DFT results

Task: estimate the HSE06@PBE result for the (100) surface of CsPbBr3 (I4/mcm) (8.3 Å film).
Answer: calculated direct band gap 3.378 eV

Task: estimate the PBE+D3(BJ) result for neutral molybdenum on the titanium site in TiMoS4 (P-6m2) (supercell size: 24 atoms, reference: pure elements).
Answer: formation energy E_f 1.38 eV

Q: What does DFT (r2SCAN) give for BaSrCeSnO6 (Pmmm) (remark: doubtful: the cell and its end members may not have kept one structure)?
A: The ΔE_mix vs. P4/mmm Ba2CeSnO6 and P4/mmm Sr2CeSnO6 is 1.093 meV/atom.

Task: estimate the DFT-PBE result for a (001) slab of Ge-III (H-terminated 7.1 Å slab).
Answer: surface energy referenced to the bulk and molecular H2 0.479 J/m²